Simulation summary

* La0.5Bi0.5Sc0.25Y0.75O3/LaGa0.5Y0.5O3 heterostructure, strained to LaGa0.5Y0.5O3 (001): a dielectric-dependent hybrid + SOC hole barrier from the first layer into the second 0.377 eV, calculated first layer's gap 4.091 eV, calculated second layer's gap 6.672 eV
* Ba(110) on LaScO3(001) (orthorhombic perovskite structure): r2SCAN+rVV10 (remark: this method failed a lab check: a work of adhesion's change between two substrates) work of separation 0.84 J/m², work of adhesion (at most twice the metal's surface energy) 0.80 J/m², contact angle 0 degrees
* Fm-3m TaN(100) on I-42m Cu2CdSiTe4(001): r2SCAN+rVV10 with HSE06 band edges (remark: this method failed a lab check: a barrier's change between two metals on one substrate) electron barrier 0.13 eV, hole barrier 1.01 eV
* Ti3Al(0001) on top of Ta3N5(110): r2SCAN+rVV10 (remark: this method failed a lab check: work of separation) work of separation 3.34 J/m²
* interface between Cu(001) and corundum-type In2O3(0001): r2SCAN+rVV10 spacing 1.37 Å
* N replacing Si at the interface between C49-TiSi2(131) and Si(111), 1.3×10¹⁴ atoms/cm²: DFT-HSE06 (remark: another sort of site lies lower; a nearly equal site gives another shift; this method puts another site lower; an idealized interface; the same calculation in r2SCAN failed its lab check) shift of the electron barrier (doped less clean) 0.06 eV
* Pb(001) on LaPO4(010) (monazite structure): r2SCAN+rVV10 spacing 2.46 Å
* SiGe with an amorphous MgO0.86N0.1 overlayer: DFT-r2SCAN (remark: a learned potential made the glass; this method failed its lab check) insulator density 2.930 g/cm³, insulator's optical permittivity 3.139
* crystalline Ag3Os on amorphous ZrO2 with 2 O/nm² between them: r2SCAN with HSE06 band edges (remark: a learned potential made the glass; doubtful) hole barrier 3.074 eV
* Ta2Si on β-Ga2O3(001): r2SCAN with HSE06 band edges (remark: this method failed its lab check) electron barrier 0.11 eV, hole barrier 4.08 eV
* crystalline W3Ag on top of amorphous HfO2, interfacial oxygen 7 nm⁻²: r2SCAN with HSE06 band edges (remark: a learned potential made the glass; doubtful) hole barrier 3.275 eV
* WC(10-10) on top of ScNiBi(100): r2SCAN+rVV10 (remark: this method failed a lab check: work of separation) work of separation 2.96 J/m²
* In0.1875Al0.8125As/GaAs heterostructure, strained to GaAs (001): HSE06 + SOC electron barrier from the first layer into the second -0.142 eV, hole barrier from the first layer into the second -0.402 eV, calculated first layer's gap 1.848 eV, calculated second layer's gap 1.304 eV
* ZrPd3/Ge(110) interface: DFT-r2SCAN interface energy 0.85 J/m²
* BiOI/SnSe2 heterobilayer: r2SCAN+rVV10 with HSE06 band edges (remark: this method failed a lab check: barrier for holes) hole barrier from the lower sheet into the upper 0.310 eV
* PtSi/Si(100) interface, with segregated N: r2SCAN with HSE06 band edges (remark: this method failed its lab check) electron barrier 0.89 eV, hole barrier 0.22 eV
* NbAl3 on ZnO(000-1): DFT-r2SCAN interface energy -2.89 J/m²
* 4H-SiC with an amorphous Lu0.9Ca0.1O1.45 overlayer: DFT-r2SCAN (remark: a learned potential made the glass) insulator density 8.547 g/cm³, insulator's optical permittivity 3.569
* GeH on SiH: HSE06 with r2SCAN's spin-orbit shift calculated lower sheet's gap 2.907 eV, calculated upper sheet's gap 1.952 eV
* LaInO3/PbHfO3 heterostructure, strained to LaInO3 (001): a dielectric-dependent hybrid + SOC (remark: this method failed a lab check: barrier for electrons) electron barrier from the first layer into the second -0.796 eV
* SrMg(100) on top of HgCdTe2(001) [zincblende (100)]: r2SCAN+rVV10 (remark: this method failed a lab check: work of separation) work of separation 1.55 J/m²
* AlInN2(110) [wurtzite (10-10)]/Ga2Te5(100) junction: r2SCAN+rVV10 with HSE06 band edges valence offset (film less substrate) -1.60 eV, conduction offset (film less substrate) -0.58 eV
* PtSi/GaP(100) interface: r2SCAN with HSE06 band edges (remark: this method failed a lab check: a barrier's change between two contacts on one III–V crystal; this method failed a lab check: a barrier's change between two nitrides or other such compounds on Si or Ge) electron barrier 1.44 eV, hole barrier 0.80 eV
* LaB6/AlN(10-10) interface: r2SCAN with HSE06 band edges (remark: this method failed its lab check) electron barrier 2.48 eV, hole barrier 3.13 eV